DFT results

Q: What does HSE give for As on Zn's site in ZnInGaO4 [R3m] (ordered model, charge +3) (remark: its small supercell probably lowers the symmetry)?
A: The distance between As and its 3 nearest O neighbours is 1.71 Å, the As–O stretching force constant for the 3 nearest O neighbors is 24.9 eV/Å², the As–O distance (4th nearest O atom) is 1.73 Å, the As–O stretching force constant for the 4th nearest O atom is 20.9 eV/Å², the As–O distance (5th nearest O atom) is 2.57 Å and the As–O stretching force constant for the 5th nearest O atom is -3.1 eV/Å².

Q: What does GGA-PBEsol give for substitutional arsenic on the gallium site in β-Ga2O3 [C2/m] (uncharged, at the octahedral gallium position)?
A: The As–O distance (5th to 6th nearest O atoms) is 2.28 Å and the bond-stretching force constant k between As and its 5th through 6th closest O atoms is 0.5 eV/Å².

Task: estimate the GGA-PBEsol result for substitutional arsenic on the hafnium site in monoclinic HfO2 (net charge -1 e).
Answer: shortest As–O interatomic distance 1.86 Å, radial force constant of the shortest As–O pair 8.3 eV/Å², distance between As and its 2nd closest neighboring O atom 1.88 Å, As–O stretching force constant for the 2nd nearest O atom 7.3 eV/Å², d(As–O) for the 3rd nearest O atom 1.91 Å and k_stretch(As–O) for the 3rd nearest O 6.5 eV/Å²